Au2In2BiSb in P-4m2 | r²SCAN | E_form: -0.11 eV per atom
NiPdIr₄Si₄ in C2/m | HSE | E_form: -0.67 eV per atom
Ba₆Au₃Sb₂As in Immm | HSE | E_form: -1.04 eV per atom
β-RbSiH₃ | r²SCAN+D3(BJ) | E_form: -0.20 eV per atom
Cu2In2Te3S in C2 | optPBE-vdW | E_form: -0.33 eV per atom
W₄Mo₄CoNi in P1 | GGA-PBEsol | E_form: 0.18 eV per atom
LaAlSi2 in P-3m1 | r²SCAN+SOC (remark: doubtful: it includes the strain energy of another functional's geometry) | E_form: -0.57 eV per atom
RbK₂ReO₄ in I-4 | r²SCAN | E_form: -1.80 eV per atom
AgInSTe in Cc | HSE | E_form: -0.46 eV per atom
Ba2PtSi in Amm2 | GGA-PBEsol | E_form: -0.67 eV per atom
Zr4SeS in C2/m | HSE (remark: doubtful: it includes the strain energy of another functional's geometry) | E_form: -1.14 eV per atom
Sc₂PtPdGa₄ in Amm2 | r²SCAN | E_form: -0.88 eV per atom
Ba3Pd3Cu in C2/m | rMS-RPBEl (remark: doubtful: it includes the strain energy of another functional's geometry) | E_form: -0.38 eV per atom
Sr₄YTe₅ in I4/m | PET-OMAD-S (machine-learned potential) | E_form: -1.64 eV per atom
BaAg₂Ge₂ in I4/mmm | optPBE-vdW (remark: doubtful: it includes the strain energy of another functional's geometry) | E_form: -0.35 eV per atom
Ru₄Rh₃ in P6₃/m | MS-B86bl (remark: doubtful: it includes the strain energy of another functional's geometry) | E_form: 0.00 eV per atom
CdMg₃Zn₂Te₆ in Cm | DFT-LDA (remark: doubtful: it includes the strain energy of another functional's geometry) | E_form: -0.58 eV per atom
SrZnIn₂Sn in I4mm | r²SCAN | E_form: -0.40 eV per atom
MnSn₂O₂Cl₂ in C2/m, atomically thin sheet, 1 monolayer | r²SCAN (remark: not the ground state; doubtful: it includes the strain energy of another functional's geometry) | E_form: -1.49 eV per atom
CsTl₂NbTe₂Se₂ in Fmm2 | HSE | E_form: -0.75 eV per atom
Mg₄RhNi in I422 | HSE (remark: doubtful: it includes the strain energy of another functional's geometry) | E_form: -0.35 eV per atom
Ru₂CoAl₃ in P-3m1 | HSE (remark: doubtful: it includes the strain energy of another functional's geometry) | E_form: -0.74 eV per atom
PtNi6 in R-3 | HSE (remark: doubtful: it includes the strain energy of another functional's geometry) | E_form: -0.20 eV per atom
Si₂GeSb₃Te₉ in Cm | r²SCAN+rVV10 (remark: doubtful: it includes the strain energy of another functional's geometry) | E_form: -0.01 eV per atom